Computed values

* W_2 on TiN(111):NH, with NH in all sites of the next N layer, lowest-energy flat-lying configuration: r²SCAN+rVV10 (remark: an idealized termination) minimum W–W distance within the cluster 2.55 Å, shortest bond length to surface N 1.90 Å, Q_Bader of the cluster 1.89 e, net spin magnetisation of the cluster by Hirshfeld partitioning 0.0 Bohr magnetons, energy to detach the cluster from the support with its shape held frozen (positive if bound) 6.28 eV